We ran ωB97X-D3(BJ) on gaseous dmp (name: 3-dimethylaminopropyl radical) and found that its Hirshfeld spin population on the N atom is 0.00 and its spin population on each CH3 group (Hirshfeld) is 0.00.
We ran r2SCAN on La,Nb-codoped polar orthorhombic HfO2 (Pca2₁) with 6.25% La and 6.25% Nb on the cation sites ((001) layer strained biaxially by +2%, random alloy modelled by a single Hf28La2Nb2O64 SQS, no domain walls, long axis as 1 and polarization direction as 3, fluorite taken as the nonpolar reference) (remark: not checked against measurements) and found that its stiffness tensor element c11 is 90 GPa, its stiffness tensor element c22 is 331 GPa, its stiffness tensor element c33 is 332 GPa, its stiffness tensor element c23 is 92 GPa, its stiffness tensor element c13 is 12 GPa and its stiffness tensor element c12 is 9 GPa.
We ran PBEsol ΔSCF on r2SCAN+rVV10 geometries on a C atom (in C5H8InO3; bonded to 3 H and C; one of 2 alike) of the adsorbed product of the step O-In(acac)2* + H2O → O-In(OH)(acac)* + Hacac (earlier: In(acac)3 binds at O-H and loses acac as Hacac) on non-crystalline InGaZnO4 carrying 6.9 OH per nm² of surface (coverage = 0.86/nm2) (remark: its lab check passed, but had no case like this; one small patch, and a learned potential made the glass; the surface is metastable, as it has a lower form; the product may have lower forms) and found that its C 1s core ionization energy (relative to the vacuum level of the surface with no adsorbate, calibrated using one experimental peak) is 289.67 eV.
We ran rev-vdW-DF2 on the bond-breaking step CH3OH* → CH2OH* + H* on fluorine-precovered iridium (111), 13.6 F nm⁻² (1.03 nm² surface supercell) (remark: this method missed its lab check on clean surfaces' barriers; any barrier to entering the layer is left out) and found that its transition-state energy referenced to the vapor-phase reactant is -1.31 eV.
We ran HSE06 on r2SCAN geometries on an O atom (neighbours Ga at 1.85 Å (which has 3 O), Ga at 1.87 Å (4 O), In at 2.45 Å (5 O); 2.32 Å from the defect) at an O vacancy holding one H (charge 0; as H on metal; the missing O was bonded to 3 In and 1 Ga; nearest metals In at 1.8 Å, In at 2.4 Å, Ga at 2.5 Å, In at 3.5 Å and In at 3.6 Å) in amorphous indium gallium zinc oxide with an atomic ratio of In:Ga:Zn = 2:1:1 (remark: not checked against measurements; a learned potential made the glass; this form is never the stable one in HSE06) and found that its isotropic component of the ¹⁷O hyperfine tensor is -31.0 MHz, its principal value of A(¹⁷O) with the smallest magnitude is -15.7 MHz, its ¹⁷O hyperfine tensor eigenvalue of second-largest magnitude is -16.2 MHz and its largest-magnitude ¹⁷O A-tensor principal component is -61.1 MHz.
When C2H4N4 binding to [Co(H2O)6]²⁺ in water (giving [Co(C2H4N4)(H2O)5]²⁺ + H2O) (ligand, in any protonation state: 3-amino-1,2,4-triazole) is calculated with PBE0-D3(BJ)/SMD//B3LYP-D4 with no outer waters (remark: the same calculation in ωB97M-V/SMD missed its lab check; the method's mean absolute error on like measurements is 8.8 log units), the binding constant expressed as log10 K at 25 °C is 3.4.
We ran r2SCAN on a Zn atom (neighbours O at 1.97, 2.03 and 2.30 Å; H at 1.56 Å; nearest metal Zn at 2.70 Å; 1.56 Å from the defect) at interstitial H (charge -1; as H on metal; nearest metals Zn at 1.6 Å, Zn at 2.7 Å, Zn at 2.8 Å, Zn at 3.0 Å and Zn at 3.2 Å) in amorphous Ga-Zn oxide (Ga:Zn = 1:5) (remark: not checked against measurements; a learned potential made the glass; usually not the lowest form at this charge; includes a lasting rearrangement of the glass; without the cell's charged background, about 0.2 eV higher per unit of positive charge; with the core hole its sign may differ) and found that its initial-state chemical shift of the Zn 1s binding energy from its mean in the defect-free film is 0.50 eV and its Zn 1s binding energy shift in the initial-state approximation, relative to the same atom without the defect is -0.30 eV.
When the reaction Rh(hfac)(CO)2(g) + 4 H2(g) → Rh(s) + 3/2 CF3CHO(g) + 5/2 CO(g) + 3/2 CH4(g) + 3/2 HF(g) (hfac: hexafluoroacetylacetonate) is calculated with r2SCAN+rVV10//rev-vdW-DF2 (remark: this method missed its lab check, putting depositions too far uphill), the E_elec(products) − E_elec(reactants) is 0.02 eV, the thermodynamic driving force as ΔG of reaction at 200 °C, each gas at 1 bar is -1.64 eV, the thermodynamic driving force as ΔG of reaction at 300 °C, each gas at 1 bar is -2.05 eV and the thermodynamic driving force as ΔG of reaction at 400 °C, each gas at 1 bar is -2.45 eV.
We ran ωB97M-V//ωB97X-D3(BJ) on the gas-phase dissociation W(tBu)Cl5⁻ → W(tBu)Cl4 + Cl⁻ (remark: not checked against measurements; far from the other functionals) and found that its ΔE of dissociation at 0 K is 2.06 eV.
We ran r2SCAN-D4//ωB97X-D3(BJ) on the gas-phase dissociation Hf(GeH3)Cl3 → Hf(GeH3)Cl2 + Cl (remark: not checked against measurements) and found that its bond dissociation energy D_0 is 5.45 eV.
We ran RPBE on r2SCAN+rVV10 geometries on single Ir atom on free-standing ML 1T-HfS2 with a top-bottom S vacancy pair at the shortest possible separation (remark: not checked against measurements; leaving the opening costs more) and found that its permeation barrier across the sheet, referenced to the landing site is 2.13 eV.
We ran r2SCAN with HSE06 band edges on an antimony dopant on a lanthanum site (Sb_La) in rhombohedral perovskite LaAlO3 (remark: such peaks were too low in GaN) and found that its emission peak energy for radiative electron capture in charge state +2 is 1.98 eV.